Calculated properties

TaPI (P-6m2), +1.5% shear strain between [11-20] and [1-100] / r2SCAN+D3(BJ) / average nearest-neighbor distance ⟨d_NN⟩: 2.616 Å / shortest Ta–neighbor distance in the first coordination shell: 2.419 Å / first-shell Ta bond distance (max.): 2.824 Å
RbSbP2 (Fd-3m), on the lattice of CsSbP2 / DFT (PBE) / average nearest-neighbor distance ⟨d_NN⟩: 3.059 Å / ⟨d⟩ from the Rb site to its 20 NNs: 4.852 Å
hexagonal iron(II) sulfide (P63/mmc), lattice fixed to that of FeSe / DFT (PBE) / average nearest-neighbor distance ⟨d_NN⟩: 2.529 Å / ⟨d⟩ from the S site to its 6 NNs: 2.546 Å
cubic Ga4Sb3As (P-43m), lattice fixed to that of Ga4Sb3P / DFT (r2SCAN) / average nearest-neighbor distance ⟨d_NN⟩: 2.536 Å / ⟨d⟩ from the As site to its 4 NNs: 2.488 Å
trigonal Mg2TiO4 (magnesium orthotitanate) (P-3m1), lattice fixed to that of Mg2SiO4 / DFT (PBEsol) / average nearest-neighbor distance ⟨d_NN⟩: 1.851 Å / ⟨d⟩ from the Ti site to its 4 NNs: 1.799 Å
orthorhombic PdPt2Ni (Pmmm), uniaxial [010] strain of -3.6%, laterally clamped / DFT (PBE) / average nearest-neighbor distance ⟨d_NN⟩: 2.656 Å / shortest Pd–neighbor distance in the first coordination shell: 2.713 Å / first-shell Pd bond distance (max.): 2.767 Å
trigonal Cu2InAlO4 (P-3m1), lattice fixed to that of Cu2InGaO4 / DFT (PBE) / average nearest-neighbor distance ⟨d_NN⟩: 1.940 Å / ⟨d⟩ from the Al site to its 6 NNs: 2.050 Å
hexagonal HfZrN2 (P-6m2), lattice fixed to that of HfTiN2 / DFT (PBE) / average nearest-neighbor distance ⟨d_NN⟩: 2.207 Å / ⟨d⟩ from the Zr site to its 6 NNs: 2.213 Å